Calculated properties

compound, space group, system, functional, result
GaAs, F-43m, "Be_i at the 30° As-core Shockley partial, Burgers vector 1/6⟨112⟩, line along ⟨110⟩, glide plane (111), core structure: glide set, with its core atoms paired along the line, one defect per 16.0 Å of line", r²SCAN, "d_NN(Be) at the dislocation core, q = 0 2.11 Å; net atomic charge of Be at the dislocation core from Löwdin population analysis, charge state 0 1.36 e; distance of the lowest-energy site from the dislocation core centre, charge state 0 1.1 Å; Voronoi excess volume, before segregation, of its most favourable core site at charge 0 3.0 %"
GaN, P6_3mc, "substitutional Be on the Ga site at a pure-screw threading dislocation (b = c), Burgers vector b = [0001], ξ ∥ [0001], most stable core structure found, defect spacing of 10.4 Å along the dislocation line", r²SCAN, "nearest-neighbour distance of Be in the bulk, charge state -1 1.83 Å; net charge on the beryllium atom from Löwdin population analysis, for the bulk defect with total charge -1 1.56 e"